Calculated properties

rVV10 gives LiTiRhPb (space group F-43m) (keeping the LiZrRhPb lattice) a B_0 of 75 GPa.

EAM (force field) gives Fe5Pt4Ni (space group P4/mmm) ([001] axis strained uniaxially by -0.75%) a V/N of 12.4 Å³/atom.

rev-vdW-DF2 predicts that MnRhCl6 (space group C2) (spins parallel) has a largest on-site spin moment of 3.650 μ_B.

PET-OMat-S (machine-learned potential) predicts that Lu4FeMg3 (space group P4/mmm) (keeping the Lu4FeZn3 lattice) has a B_0 of 86 GPa.

PET-OMAD-S+D3(BJ) (machine-learned potential) gives ordered AlP0.2As0.4Sb0.4 (space group I-4m2) a B_0 of 67 GPa.

HSE06 predicts that Sr3PbHf2O9 (space group P-3m1) has a computed min. direct gap of 4.992 eV and a median optical transition energy E_med of 9.688 eV.

MACE-MPA-0 (machine-learned potential) gives Mg2GeO4 (space group Imma) a wavenumber of the lowest-lying optical phonon at the Brillouin zone centre (negative if imaginary) of 148.7 cm-1.

MS1 predicts that Ti3Cu2Ga3 (space group P-62m) has a near-Fermi-level density of states (DOS, window half-width ≈ 0.2 eV) of 0.699 states/eV per atom.